Computed values

aluminum monotelluride (R-3m, #166); TM; calculated VBM–CBM gap 1.06 eV
Ti2ZrNi4Sb4 (I-42m, #121), +3% shear, axes [100] and [001]; LDA; calculated VBM–CBM gap 0.74 eV
Mg2V4CN (P-3m1, #164); HSE12s; calculated VBM–CBM gap 0.00 eV
ordered AgSn0.5Ge0.5Te2 (Fmm2, #42); HSE06 (remark: doubtful); calculated VBM–CBM gap 0.31 eV
BeAg2TiS4 (I-42m, #121), uniaxial strain ε = -3% along [100]; PBEsol; calculated VBM–CBM gap 0.86 eV
RuIr (P-6m2, #187); HISS; calculated VBM–CBM gap 0.00 eV
Au2In3 (P-3m1, #164), in the unit cell of Ir2In3; r2SCAN; calculated VBM–CBM gap 0.00 eV
tetragonal tungsten(VI) oxide (P4/ncc, #130), under biaxial strain of +2% in the (001) plane, other dimensions fixed; TASK; calculated VBM–CBM gap 1.31 eV [measured: unstrained WO3 (P21/c): band gap = 2.7 eV (indirect)]
ordered BeZn0.5Hg0.5S2 (P-42m, #111), (001) biaxial strain, ε = -0.5%; HSE06; calculated VBM–CBM gap 2.96 eV
Cs3K2AgSb2 (R-3m); r²SCAN+D4; calculated VBM–CBM gap 1.58 eV
ordered PbHg2Se1.5S1.5 (P1, #1), under biaxial strain of +3% in the (001) plane, other dimensions fixed; GW (G0W0 from HSE06); calculated VBM–CBM gap 2.19 eV
RuPSe (P21/c, #14), (001) biaxial strain, ε = +1.5%; MN12-SX; calculated VBM–CBM gap 1.00 eV